PBE+U run on Li4MnTeO6 (C2) finished: V/N = 10.1 Å^3/atom
LDA (VWN) run on Ni2PdIn3 (Cmmm), (001) biaxial strain, ε = +1% finished: N(E) within ~0.2 eV of EF = 0.522 states/eV per atom